* single H trapped at an O vacancy in amorphous In–La–O with an In:La cation ratio of 5:1, mean of the values at the individual sites: DD-PBE0 (remark: a learned potential made the glass; not checked against measurements) energy of reaction per H for incorporation of H from H2 gas into the vacancy, q = 0 before and +1 after filling, E_F at CBM (negative = exothermic) 0.03 eV, energy of reaction per H for incorporation of H from H2 gas into the vacancy, q = +2 before and +1 after filling, E_F at CBM (negative = exothermic) -0.50 eV
* single H trapped at an O vacancy in amorphous In–Sn–O with an In:Sn cation ratio of 1:1, mean of the values at the individual sites: HSE06 hybrid DFT (remark: a learned potential made the glass; not checked against measurements) energy of reaction per H for incorporation of H from H2 gas into the vacancy, q = 0 before and +1 after filling, E_F at CBM (negative = exothermic) -0.34 eV, energy of reaction per H for incorporation of H from H2 gas into the vacancy, q = +2 before and +1 after filling, E_F at CBM (negative = exothermic) -0.25 eV